Relaxed structures from a DFT study of Ga on Si's site next to Mg on Si's site in SiC (P63mc)

They can include metastable forms and reference structures, such as a clean host or a free molecule. Learned potentials proposed many of the starting structures, and made any amorphous part.

A periodic cell (C200GaMgSi198, charge -1, net moment 2 μB), relaxed in DD-r2SCAN (15.1% exact exchange):
400
Lattice="15.3472 0 0 -7.6736 13.291 0 0 0 20.0951" pbc="T T T"
Si 3.069 0.001 0
Si 6.138 0 0
Si 1.535 2.658 -0.002
Si 4.604 2.658 0.003
Si 7.673 2.657 -0.001
Si -3.07 5.318 -0.002
Si 3.069 5.317 0.002
Si 6.138 5.317 0.003
Si 9.209 5.317 -0.002
Si -4.604 7.976 0
Si -1.535 7.976 -0.001
Si 1.535 7.975 0.001
Si 4.603 7.975 0.001
Si 7.673 7.975 0.001
Si -6.138 10.634 0
Si -3.07 10.634 0
Si -0.001 10.634 0
C 0 0.003 1.879
C 3.069 0.002 1.883
C 6.138 0.002 1.883
C 9.206 0.003 1.879
C 12.277 0.004 1.876
C -1.536 2.66 1.879
C 1.534 2.657 1.878
C 4.603 2.66 1.885
C 7.673 2.657 1.879
C 10.742 2.66 1.88
C -3.07 5.318 1.881
C -0.004 5.318 1.876
C 3.068 5.318 1.883
C 6.139 5.317 1.884
C 9.21 5.318 1.877
C -4.604 7.977 1.882
C -1.536 7.977 1.881
C 1.534 7.976 1.882
C 4.603 7.978 1.881
C 7.673 7.976 1.883
C -6.139 10.635 1.882
C -3.07 10.635 1.883
C -0.002 10.635 1.882
C 3.067 10.637 1.876
C 6.14 10.637 1.877
Si -0.001 1.774 2.509
Si 3.069 1.775 2.514
Si 6.138 1.775 2.514
Si 9.207 1.774 2.51
Si 12.277 1.775 2.509
Si -1.536 4.432 2.51
Si 1.529 4.43 2.506
Si 4.603 4.433 2.518
Si 7.677 4.43 2.507
Si 10.743 4.432 2.51
Si -3.07 7.09 2.511
Si -0.002 7.089 2.51
Si 3.07 7.091 2.517
Si 6.136 7.09 2.517
Si 9.208 7.089 2.509
Si -4.605 9.748 2.512
Si -1.535 9.748 2.512
Si 1.534 9.749 2.511
Si 7.673 9.749 2.509
Si 4.603 9.753 2.505
Si -6.14 12.407 2.512
Si -3.07 12.407 2.513
Si -0.001 12.407 2.512
Si 3.068 12.41 2.505
Si 6.138 12.41 2.505
C -0.003 1.774 4.396
C 3.068 1.775 4.402
C 6.138 1.775 4.402
C 9.209 1.775 4.396
C 12.277 1.777 4.397
C -1.539 4.432 4.397
C 1.521 4.427 4.383
C 4.603 4.434 4.403
C 7.684 4.427 4.384
C 10.745 4.432 4.398
C -3.071 7.09 4.399
C -0.005 7.088 4.394
C 3.07 7.092 4.403
C 6.136 7.092 4.403
C 9.211 7.088 4.396
C -4.605 9.749 4.401
C -1.536 9.749 4.401
C 1.533 9.751 4.396
C 4.602 9.764 4.382
C 7.673 9.75 4.397
C -6.14 12.408 4.401
C -3.071 12.407 4.402
C -0.001 12.408 4.401
C 3.067 12.417 4.389
C 6.138 12.417 4.39
Si -0.002 0.006 5.019
Si 3.068 0.004 5.024
Si 6.138 0.004 5.024
Si 9.208 0.005 5.02
Si 12.275 0.007 5.017
Si -1.537 2.661 5.02
Si 1.53 2.662 5.021
Si 4.603 2.666 5.028
Si 7.676 2.661 5.022
Si 10.742 2.661 5.02
Si -3.071 5.318 5.022
Si -0.004 5.317 5.021
Si 3.053 5.312 5.026
Si 6.152 5.311 5.026
Si 9.21 5.315 5.021
Si -4.605 7.975 5.021
Si -1.535 7.975 5.022
Si 1.532 7.973 5.019
Si 4.602 7.996 5.031
Si 7.673 7.972 5.013
Si -6.141 10.635 5.022
Si -3.07 10.635 5.023
Si 0.001 10.635 5.024
Si 3.068 10.647 5.012
Si 6.135 10.647 5.006
C -0.001 0.007 6.902
C 3.068 0.002 6.908
C 6.137 0.002 6.908
C 9.206 0.008 6.902
C 12.276 0.01 6.901
C 1.522 2.645 6.904
C 7.683 2.646 6.904
C 4.603 2.663 6.911
C 10.744 2.661 6.904
C 13.808 2.661 6.904
C -3.071 5.319 6.906
C -0.023 5.318 6.905
C 2.972 5.266 6.867
C 6.233 5.266 6.869
C 9.227 5.318 6.906
C -4.604 7.976 6.905
C -1.54 7.976 6.904
C 1.522 7.971 6.888
C 7.682 7.971 6.891
C 4.597 8.093 6.89
C -6.14 10.636 6.907
C -3.071 10.635 6.907
C -0.002 10.636 6.907
C 3.058 10.671 6.882
C 6.147 10.671 6.883
Si 1.53 0.887 7.532
Si 4.603 0.893 7.535
Si 7.676 0.887 7.533
Si 10.74 0.89 7.532
Si 13.81 0.891 7.532
Si -0.004 3.547 7.532
Si 3.051 3.548 7.526
Si 6.153 3.548 7.527
Si 9.209 3.545 7.532
Si 12.276 3.547 7.533
Si -1.541 6.204 7.533
Si 1.526 6.195 7.523
Ga 4.6 6.207 7.506
Si 7.679 6.19 7.524
Si 10.747 6.203 7.534
Si -3.071 8.862 7.533
Si -0.001 8.859 7.535
Si 3.04 8.902 7.521
Si 6.152 8.897 7.481
Si 9.206 8.86 7.529
Si -4.605 11.521 7.534
Si -1.536 11.521 7.535
Si 1.531 11.532 7.534
Si 4.598 11.528 7.522
Si 7.675 11.533 7.527
C 2.905 8.963 9.338
C 6.357 8.989 9.332
C 1.532 0.884 9.425
C 4.602 0.883 9.427
C 7.67 0.888 9.425
C 10.741 0.891 9.424
C 13.809 0.891 9.424
C -0.005 3.545 9.426
C 3.052 3.517 9.425
C 6.153 3.517 9.426
C 9.211 3.543 9.426
C 12.276 3.546 9.425
C -1.54 6.202 9.426
C 1.53 6.202 9.424
C 7.678 6.194 9.429
C 10.745 6.201 9.427
C -3.077 8.863 9.425
C -0.033 8.861 9.425
C 9.226 8.863 9.423
C -4.605 11.52 9.426
C -1.54 11.521 9.425
C 4.598 11.526 9.417
C 7.686 11.543 9.422
C 1.517 11.552 9.424
C 4.609 5.937 9.459
Si -0.002 0.013 10.049
Si 3.068 0.001 10.046
Si 6.137 0.001 10.045
Si 9.203 0.01 10.048
Si 12.273 0.003 10.044
Si -1.537 2.661 10.046
Si 1.523 2.651 10.049
Si 4.602 2.656 10.044
Si 10.744 2.659 10.046
Si -3.069 5.315 10.047
Si -0.001 5.32 10.045
Si 9.213 5.312 10.05
Si -1.545 7.973 10.048
Si 1.527 7.988 10.032
Mg 4.583 7.975 9.997
Si -6.139 10.636 10.047
Si -3.071 10.634 10.046
Si -0.002 10.634 10.041
Si 3.046 10.636 10.032
Si 7.682 2.649 10.05
Si 3.033 5.28 10.082
Si 6.173 5.276 10.09
Si -4.597 7.969 10.051
Si 7.704 7.953 10.064
Si 6.141 10.675 10.056
C 3.068 -0.001 11.931
C 6.139 -0.001 11.931
C 9.21 0 11.933
C 15.344 0 11.934
C 1.529 2.655 11.936
C 4.604 2.657 11.933
C 7.679 2.653 11.937
C 10.744 2.657 11.933
C 13.811 2.657 11.932
C -3.069 5.315 11.933
C -0.002 5.314 11.934
C 9.213 5.312 11.937
C -4.603 7.972 11.935
C -1.536 7.972 11.933
C 1.539 7.972 11.929
C 7.677 7.968 11.942
C -3.07 10.632 11.931
C 0.001 10.631 11.93
C 3.072 10.628 11.927
C 6.137 10.632 11.935
C 9.207 10.631 11.931
C 4.603 13.29 11.93
C 3.056 5.305 11.961
C 6.157 5.303 11.967
C 4.62 7.958 12.084
Si -0.002 1.771 12.563
Si 3.068 1.772 12.559
Si 6.14 1.771 12.56
Si 9.211 1.768 12.563
Si 12.277 1.769 12.559
Si -1.534 4.43 12.56
Si 1.528 4.427 12.574
Si 4.604 4.429 12.568
Si 7.682 4.422 12.578
Si 10.746 4.428 12.562
Si -3.067 7.087 12.562
Si 0.007 7.09 12.557
Si 3.083 7.091 12.575
Si 6.133 7.085 12.59
Si 9.211 7.084 12.567
Si -4.604 9.745 12.559
Si -1.533 9.745 12.557
Si 1.54 9.741 12.554
Si 4.603 9.723 12.569
Si 7.671 9.743 12.56
Si -6.14 12.404 12.559
Si -3.069 12.404 12.558
Si 0.001 12.402 12.557
Si 3.07 12.395 12.556
Si 6.136 12.402 12.562
C -1.535 9.746 14.449
C -6.139 12.403 14.45
C -3.07 12.404 14.449
C 0 12.403 14.449
C 3.069 12.404 14.45
C -0.001 1.77 14.453
C 3.069 1.771 14.452
C 6.14 1.771 14.452
C 9.21 1.769 14.454
C 12.278 1.77 14.45
C -1.535 4.429 14.452
C 1.529 4.424 14.462
C 4.605 4.429 14.461
C 7.682 4.423 14.465
C 10.745 4.428 14.453
C -3.069 7.087 14.452
C -0.001 7.087 14.451
C 3.057 7.079 14.474
C 6.158 7.076 14.483
C 9.213 7.086 14.456
C -4.604 9.746 14.45
C 1.536 9.744 14.451
C 7.673 9.743 14.453
C 4.605 9.758 14.469
C 6.139 12.405 14.452
Si 3.069 -0.001 15.07
Si -1.535 2.657 15.071
Si 1.533 2.656 15.074
Si 4.604 2.658 15.073
Si 7.676 2.653 15.076
Si 10.744 2.656 15.072
Si -3.068 5.315 15.072
Si -0.001 5.316 15.073
Si 3.066 5.314 15.08
Si 6.145 5.311 15.084
Si 9.212 5.314 15.077
Si -4.602 7.973 15.072
Si -1.533 7.974 15.07
Si 1.534 7.971 15.076
Si 4.606 7.971 15.064
Si 7.678 7.97 15.082
Si -3.069 10.632 15.069
Si 0.003 10.63 15.068
Si 3.071 10.632 15.074
Si 6.137 10.632 15.076
Si 9.207 10.63 15.07
Si -1.534 13.289 15.07
Si 1.536 13.288 15.069
Si 4.603 13.289 15.07
Si 7.673 13.289 15.071
C 0 -0.001 16.955
C 3.07 -0.001 16.955
C 6.138 -0.001 16.955
C 12.278 -0.001 16.954
C -1.535 2.658 16.955
C 1.535 2.656 16.958
C 4.604 2.656 16.958
C 7.674 2.655 16.959
C 10.743 2.657 16.955
C -3.069 5.316 16.956
C -0.001 5.317 16.958
C 3.069 5.312 16.963
C 6.14 5.311 16.966
C 9.21 5.316 16.96
C -4.603 7.975 16.957
C -1.535 7.975 16.955
C 1.532 7.975 16.961
C 4.605 7.973 16.957
C 7.678 7.976 16.965
C -6.138 10.632 16.955
C -3.069 10.633 16.954
C -0.001 10.632 16.955
C 3.067 10.633 16.959
C 6.142 10.633 16.96
C 1.534 13.29 16.954
Si 1.535 0.885 17.583
Si 4.604 0.885 17.584
Si 7.673 0.884 17.584
Si 10.742 0.885 17.582
Si 13.812 0.885 17.582
Si 0 3.544 17.583
Si 3.07 3.543 17.588
Si 6.138 3.542 17.589
Si 9.208 3.543 17.585
Si 12.278 3.544 17.583
Si -1.535 6.203 17.584
Si 1.535 6.203 17.586
Si 4.604 6.202 17.586
Si 7.674 6.202 17.588
Si 10.744 6.203 17.585
Si -3.069 8.861 17.583
Si 0 8.861 17.585
Si 3.07 8.859 17.584
Si 6.138 8.859 17.585
Si 9.21 8.861 17.587
Si -4.604 11.519 17.583
Si -1.535 11.518 17.583
Si 1.534 11.518 17.584
Si 4.604 11.517 17.583
Si 7.675 11.518 17.584
C 1.535 0.885 19.472
C 4.604 0.886 19.474
C 7.672 0.885 19.472
C 10.742 0.887 19.471
C 13.813 0.887 19.471
C 0 3.544 19.472
C 3.069 3.544 19.476
C 6.138 3.543 19.477
C 9.208 3.544 19.473
C 12.277 3.545 19.472
C -1.536 6.204 19.472
C 1.534 6.203 19.475
C 4.604 6.203 19.476
C 7.674 6.203 19.476
C 10.744 6.204 19.473
C -3.07 8.862 19.473
C -0.001 8.862 19.475
C 3.069 8.861 19.474
C 6.139 8.861 19.474
C 9.209 8.862 19.476
C -4.604 11.52 19.473
C -1.536 11.52 19.473
C 1.532 11.52 19.472
C 4.604 11.52 19.472
C 7.675 11.52 19.473
Si 0.001 0.001 20.092
Si 9.207 0 20.093
Si 12.277 0.001 20.091
Si -1.535 2.659 20.092
Si 10.742 2.659 20.093
Si -0.001 5.318 20.092
Si 3.068 10.634 20.092
Si 6.139 10.634 20.092

A periodic cell (C200GaMgSi198, charge -2, net moment 1 μB), relaxed in DD-r2SCAN (15.1% exact exchange):
400
Lattice="15.3472 0 0 -7.6736 13.291 0 0 0 20.0951" pbc="T T T"
Si -0.001 0 -0.002
Si 3.069 0 -0.001
Si 6.138 -0.001 0.004
Si 9.208 -0.001 0.004
Si 12.277 0 -0.001
Si -1.535 2.659 -0.001
Si 1.534 2.659 -0.001
Si 4.604 2.658 0.002
Si 7.673 2.657 0.003
Si 10.742 2.658 0.002
Si -3.069 5.317 0.002
Si -0.001 5.317 -0.001
Si 3.068 5.317 0.002
Si 6.138 5.316 0.001
Si 9.208 5.316 0.001
Si -4.604 7.975 0
Si -1.535 7.974 0
Si 1.534 7.974 0
Si 4.603 7.975 0
Si 7.673 7.974 -0.002
Si -3.07 10.632 0
Si -0.001 10.632 0.002
Si 3.069 10.632 0
C -0.001 0.001 1.881
C 3.068 0 1.881
C 6.138 0.001 1.886
C 9.208 0.001 1.886
C 12.278 0 1.881
C -1.535 2.659 1.881
C 1.533 2.659 1.881
C 4.603 2.658 1.884
C 7.673 2.659 1.885
C 10.743 2.658 1.884
C -3.069 5.317 1.884
C -0.001 5.317 1.883
C 3.068 5.317 1.884
C 6.138 5.317 1.884
C 9.208 5.317 1.884
C -4.604 7.977 1.882
C -1.535 7.976 1.883
C 1.534 7.976 1.883
C 4.603 7.977 1.882
C 7.673 7.977 1.88
C -6.14 10.634 1.881
C -3.07 10.634 1.882
C -0.001 10.633 1.884
C 3.069 10.634 1.882
C 6.139 10.634 1.881
Si -0.001 1.773 2.513
Si 3.068 1.772 2.512
Si 6.14 1.774 2.52
Si 9.206 1.774 2.52
Si 12.278 1.772 2.512
Si -1.535 4.431 2.514
Si 1.534 4.431 2.514
Si 4.604 4.431 2.515
Si 7.673 4.43 2.519
Si 10.742 4.431 2.515
Si -3.07 7.089 2.514
Si -0.001 7.089 2.514
Si 3.069 7.089 2.514
Si 6.139 7.091 2.512
Si 9.207 7.091 2.512
Si -4.605 9.749 2.512
Si -1.535 9.748 2.514
Si 1.534 9.748 2.514
Si 4.604 9.749 2.512
Si 7.673 9.748 2.512
Si -6.139 12.406 2.512
Si -3.071 12.406 2.514
Si -0.001 12.406 2.517
Si 3.07 12.406 2.514
Si 6.138 12.406 2.512
C -0.001 1.773 4.399
C 3.066 1.772 4.396
C 6.14 1.775 4.405
C 9.206 1.775 4.405
C 12.28 1.772 4.396
C -1.535 4.431 4.4
C 1.533 4.431 4.4
C 4.603 4.433 4.399
C 7.673 4.432 4.403
C 10.743 4.433 4.399
C -3.07 7.091 4.401
C -0.001 7.09 4.401
C 3.069 7.091 4.401
C 6.138 7.095 4.395
C 9.208 7.095 4.395
C -1.535 9.749 4.402
C 1.534 9.749 4.402
C -4.605 9.751 4.398
C 4.604 9.751 4.398
C 7.673 9.75 4.399
C -6.14 12.407 4.4
C -3.072 12.407 4.398
C -0.001 12.407 4.402
C 3.071 12.407 4.398
C 6.139 12.407 4.4
Si -0.001 0.002 5.025
Si 3.069 0.002 5.025
Si 6.137 0.004 5.029
Si 9.209 0.004 5.029
Si 12.277 0.002 5.025
Si -1.535 2.658 5.025
Si 1.534 2.658 5.025
Si 4.602 2.658 5.026
Si 10.744 2.658 5.026
Si -0.001 5.317 5.025
Si 3.07 5.316 5.026
Si 6.139 5.322 5.025
Si 9.207 5.322 5.025
Si 12.276 5.316 5.026
Si -4.606 7.979 5.022
Si -1.536 7.977 5.026
Si 1.535 7.977 5.026
Si 4.605 7.979 5.022
Si 7.673 7.977 5.024
Si -6.14 10.635 5.024
Si -3.071 10.637 5.025
Si -0.001 10.638 5.029
Si 3.07 10.637 5.025
Si 6.139 10.635 5.024
Si 7.673 2.662 5.055
C -0.001 0.002 6.906
C 3.067 0.002 6.906
C 6.132 -0.001 6.898
C 9.214 -0.001 6.898
C 12.279 0.002 6.906
C -1.533 2.659 6.904
C 1.531 2.659 6.904
C 4.594 2.656 6.893
C 7.673 2.665 6.935
C 10.752 2.656 6.893
C -3.068 5.318 6.904
C -0.001 5.318 6.905
C 3.066 5.318 6.904
C 6.136 5.333 6.891
C 9.21 5.333 6.891
C -4.603 7.984 6.898
C -1.535 7.978 6.906
C 1.534 7.978 6.906
C 4.602 7.984 6.898
C 7.673 7.981 6.903
C -6.14 10.636 6.905
C -3.071 10.636 6.903
C -0.001 10.637 6.909
C 3.07 10.636 6.903
C 6.139 10.636 6.905
Si 1.535 0.888 7.537
Si 4.607 0.892 7.538
Si 10.739 0.892 7.538
Si 13.811 0.888 7.537
Si -0.001 3.544 7.537
Si 3.069 3.543 7.543
Si 12.277 3.543 7.543
Si -1.536 6.204 7.537
Si 1.535 6.204 7.537
Si 4.601 6.211 7.535
Si 7.673 6.202 7.538
Si 10.745 6.211 7.535
Si -3.071 8.866 7.536
Si -0.001 8.865 7.537
Si 3.07 8.866 7.536
Si 6.138 8.863 7.536
Si 9.208 8.863 7.536
Si -4.605 11.522 7.537
Si -1.538 11.525 7.543
Si 1.537 11.525 7.543
Si 4.603 11.522 7.537
Si 7.673 11.521 7.536
Si 7.673 0.872 7.565
Si 6.114 3.564 7.559
Si 9.232 3.564 7.559
C 7.673 0.708 9.386
C 1.531 0.886 9.426
C 4.602 0.889 9.424
C 10.744 0.889 9.424
C 13.815 0.886 9.426
C -0.001 3.546 9.425
C 3.029 3.544 9.429
C 12.317 3.544 9.429
C 5.962 3.653 9.366
C 9.384 3.653 9.366
C -1.529 6.208 9.423
C 1.528 6.208 9.423
C 4.571 6.249 9.409
C 7.673 6.207 9.421
C 10.775 6.249 9.409
C -3.066 8.868 9.422
C -0.001 8.861 9.425
C 3.065 8.868 9.422
C 6.137 8.867 9.425
C 9.209 8.867 9.425
C -4.608 11.52 9.426
C -1.555 11.493 9.428
C 1.554 11.493 9.428
C 4.606 11.52 9.426
C 7.673 11.52 9.426
Si -0.001 0 10.046
Si 3.075 0.006 10.044
Si 12.271 0.006 10.044
Si -1.525 2.661 10.047
Si 1.524 2.661 10.047
Si 4.596 2.684 10.031
Mg 7.673 2.697 9.993
Si 10.75 2.684 10.031
Si -3.067 5.321 10.039
Si -0.001 5.318 10.044
Si 3.066 5.321 10.039
Si 6.097 5.332 10.028
Si 9.25 5.332 10.028
Si -4.594 7.988 10.044
Si -1.535 7.978 10.043
Si 1.534 7.978 10.043
Si 4.593 7.988 10.044
Si 7.673 7.966 10.044
Si -6.14 10.633 10.046
Si -3.073 10.627 10.046
Si -0.001 10.636 10.041
Si 3.072 10.627 10.046
Si 6.139 10.633 10.046
Si -1.525 13.276 10.035
Si 1.524 13.276 10.035
C -0.001 -0.001 11.932
C -1.529 2.656 11.934
C 1.528 2.656 11.934
C 4.597 2.656 11.932
C 10.75 2.656 11.932
C -3.05 5.316 11.929
C -0.001 5.316 11.93
C 3.049 5.316 11.929
C 6.041 5.375 11.886
C 9.305 5.375 11.886
C -4.593 7.995 11.931
C -1.533 7.976 11.929
C 1.532 7.976 11.929
C 4.592 7.995 11.931
C 7.673 7.974 11.93
C -6.14 10.634 11.932
C -3.074 10.629 11.933
C -0.001 10.63 11.931
C 3.073 10.629 11.933
C 6.139 10.634 11.932
C -4.608 13.289 11.933
C -1.552 13.262 11.933
C 1.551 13.262 11.933
C 4.607 13.289 11.933
C 7.673 2.537 12.161
Si 4.601 4.441 12.544
Si 10.745 4.441 12.544
Ga 7.673 4.467 12.535
Si 6.122 7.085 12.543
Si 9.224 7.085 12.543
Si 6.105 1.73 12.577
Si 9.241 1.73 12.577
Si -0.001 1.771 12.56
Si 3.069 1.775 12.555
Si 12.277 1.775 12.555
Si -1.532 4.431 12.554
Si 1.531 4.431 12.554
Si -3.07 7.088 12.552
Si -0.001 7.088 12.554
Si 3.069 7.088 12.552
Si -4.603 9.748 12.559
Si -1.536 9.747 12.555
Si 1.535 9.747 12.555
Si 4.602 9.748 12.559
Si 7.673 9.739 12.555
Si -6.14 12.404 12.557
Si -3.075 12.394 12.557
Si -0.001 12.404 12.556
Si 3.074 12.394 12.557
Si 6.139 12.404 12.557
C 4.603 4.429 14.449
C 10.743 4.429 14.449
C -3.069 7.087 14.448
C -0.001 7.088 14.449
C 3.068 7.087 14.448
C 6.137 7.085 14.447
C 9.209 7.085 14.447
C 7.673 9.744 14.45
C -0.001 1.77 14.453
C 3.064 1.77 14.452
C 6.123 1.758 14.479
C 9.223 1.758 14.479
C 12.282 1.77 14.452
C -1.534 4.429 14.45
C 1.533 4.429 14.45
C -4.606 9.745 14.453
C -1.536 9.745 14.45
C 1.535 9.745 14.45
C 4.605 9.745 14.453
C -6.141 12.403 14.451
C -3.074 12.398 14.453
C -0.001 12.403 14.454
C 3.073 12.398 14.453
C 6.14 12.403 14.451
C 7.673 4.425 14.559
Si -1.535 2.657 15.068
Si 1.534 2.657 15.068
Si 4.599 2.66 15.072
Si 7.673 2.657 15.076
Si 10.747 2.66 15.072
Si -0.001 5.315 15.067
Si 3.073 5.314 15.065
Si 6.143 5.309 15.077
Si 9.203 5.309 15.077
Si 12.273 5.314 15.065
Si -1.537 7.972 15.066
Si 1.536 7.972 15.066
Si 4.608 7.969 15.065
Si 7.673 7.966 15.06
Si 10.738 7.969 15.065
Si -3.072 10.629 15.07
Si -0.001 10.632 15.068
Si 3.071 10.629 15.07
Si 6.14 10.629 15.067
Si 9.206 10.629 15.067
Si -4.606 13.29 15.068
Si -1.539 13.284 15.077
Si 1.538 13.284 15.077
Si 4.604 13.29 15.068
Si 7.673 13.289 15.069
C -0.001 -0.001 16.956
C 7.673 2.645 16.972
C -1.535 2.658 16.956
C 1.534 2.658 16.956
C 4.601 2.658 16.961
C 10.745 2.658 16.961
C -3.068 5.316 16.956
C -0.001 5.316 16.955
C 3.067 5.316 16.956
C 6.13 5.319 16.971
C 9.216 5.319 16.971
C -4.604 7.973 16.955
C -1.535 7.973 16.954
C 1.534 7.973 16.954
C 4.602 7.973 16.955
C 7.673 7.972 16.953
C -3.07 10.63 16.957
C -0.001 10.63 16.957
C 3.069 10.63 16.957
C 6.139 10.631 16.955
C 9.207 10.631 16.955
C -4.605 13.29 16.956
C -1.536 13.284 16.964
C 1.535 13.284 16.964
C 4.604 13.29 16.956
Si 1.534 0.886 17.582
Si 4.604 0.886 17.584
Si 7.673 0.881 17.591
Si 10.742 0.886 17.584
Si 13.812 0.886 17.582
Si -0.001 3.544 17.582
Si 3.069 3.545 17.584
Si 6.14 3.543 17.586
Si 9.206 3.543 17.586
Si 12.277 3.545 17.584
Si -1.536 6.201 17.581
Si 1.534 6.201 17.581
Si 4.602 6.202 17.588
Si 7.673 6.199 17.584
Si 10.744 6.202 17.588
Si -3.071 8.858 17.582
Si -0.001 8.859 17.582
Si 3.07 8.858 17.582
Si 6.139 8.857 17.58
Si 9.207 8.857 17.58
Si -4.605 11.517 17.582
Si -1.536 11.515 17.586
Si 1.535 11.515 17.586
Si 4.604 11.517 17.582
Si 7.673 11.517 17.581
C 1.534 0.886 19.473
C 4.604 0.885 19.476
C 7.673 0.882 19.482
C 10.742 0.885 19.476
C 13.812 0.886 19.473
C -0.001 3.545 19.473
C 3.068 3.545 19.476
C 6.138 3.543 19.478
C 9.208 3.543 19.478
C 12.278 3.545 19.476
C -1.535 6.203 19.473
C 1.534 6.203 19.473
C 4.601 6.204 19.479
C 7.673 6.203 19.476
C 10.745 6.204 19.479
C -3.069 8.86 19.473
C -0.001 8.86 19.474
C 3.068 8.86 19.473
C 6.138 8.86 19.472
C 9.208 8.86 19.472
C -4.605 11.518 19.473
C -1.535 11.517 19.477
C 1.534 11.517 19.477
C 4.603 11.518 19.473
C 7.673 11.519 19.472
Si -6.139 10.632 20.093
Si 6.138 10.632 20.093
